Computed values

H3CO–Si(NH)(O)–O–Si–H dimers at −1% strain | Quantum ESPRESSO (PBE, equivalent core) | O 1s shift: 1.08 eV | Si 2p shift of the left atom: 3.51 eV
H<sub>2</sub>N–Si–Si–OH surface dimer | r2SCAN ΔSCF with a full core hole | O 1s shift: 0.04 eV | Si 2p shift of the left atom: 0.46 eV